First-principles data

We ran r2SCAN+rVV10 on the reaction SiHCl2* → SiCl2* + H* (decomposition of an adsorbed fragment; the group's H moves to a surface Si atom that is three or more bonds from its site, and its Si atom bonds to a surface Ge atom that is two bonds from its site) at the two atoms of one dimer (Si-SiHCl2 and Si-H) on otherwise bare Si$_{0.5}$Ge$_{0.5}$(001)-2×1 surface, biaxially strained by −2.0% to match the in-plane lattice of Si (2.36 nm² supercell) (remark: one random arrangement of the alloy; the reference surface relaxed to a lower form) and found that its length of the new H-Si bond in the product is 1.49 Å and its length of the new Si-Ge bond in the product is 2.47 Å.
We ran RPBE on the Nb$_{\mathrm{Al}}$-V$_{\mathrm{Al}}$ associate in fcc Al (in the lowest-energy configuration along its migration path) (remark: the same calculation in PBEsol missed its lab check) and found that its relaxation volume is -5.6 Å³.
When a Ga atom (neighbours O at 1.84, 1.88, 1.90 and 2.08 Å; nearest metal Ga at 2.85 Å; 2.0 Å from the defect) at an O vacancy (charge +1; the missing O was bonded to 1 In and 2 Ga; nearest metals Ga at 1.7 Å, Ga at 2.0 Å, In at 2.3 Å, In at 3.5 Å and In at 3.5 Å) in amorphous In-Ga mixed oxide with a molar In-to-Ga ratio of 1:1 is calculated with HSE06 on r2SCAN geometries (remark: not checked against measurements; a learned potential made the glass; this method's Ga and In couplings were 30 to 70% too small in two measured radicals; the isotropic part lacks core polarization; this form is never the stable one in HSE06), the isotropic ⁶⁹Ga hyperfine coupling is 785 MHz, the principal ⁶⁹Ga hyperfine value (smallest in size) is 748 MHz, the principal ⁶⁹Ga hyperfine value (middle in size) is 750 MHz and the principal ⁶⁹Ga hyperfine value (largest in size) is 855 MHz.
When Ir$_{\mathrm{Zn}}$ in wurtzite ZnO in P6$_{3}$mc is calculated with DD-RSH-CAM (remark: a further charge may be stable), the highest stable charge is 3 e and the lowest stable charge is 0.00 e.
When an excess oxygen atom in a-Ti$_{35}$Al$_{15}$N$_{50}$ (in one cell, at the highest saddle of the easiest endless path, with nearby atoms Ti 1.80, Ti 1.94, N 2.41 Å away, without zero-point energy) is calculated with PBEsol on rescaled r2SCAN geometries (remark: not checked against measurements; for H in metallic glasses such barriers are mostly above the measured ones; a learned potential made the glass), the activation energy of permeation (per atom, from triplet O2 gas) is -1.43 eV.
We ran HSE06 on r2SCAN geometries on a Ga atom (bonded to 4 O at 1.82 to 1.90 Å) in amorphous InGaZnO4 of low density (4.75 g/cm³) (defect-free, quenched sample 8) (remark: such values missed their lab check; a learned potential made the glass) and found that its quadrupole coupling C_Q of ⁷¹Ga is -20.6 MHz.
We ran DFT (r2SCAN) on an extra Ge atom in fluorosilicate glass (SiOF) with 7% F (q = +2, ensemble mean over amorphous models, lowest-energy site in each) (remark: this method missed its lab check; the glass is a bond-switching model) and found that its distance from Ge to its nearest atom is 1.99 Å.
We ran PW6B95-D3(BJ)//ωB97X-D3(BJ) on the product complex of the gas-phase protolysis Ir(acac)(CO)2 + HI → IrI(CO)2 + Hacac (singlet; Hacac: acetylacetone (enol), acac: acetylacetonate) (remark: not checked against measurements) and found that its enthalpy at 298 K relative to the separated reactants is -65.0 kJ/mol.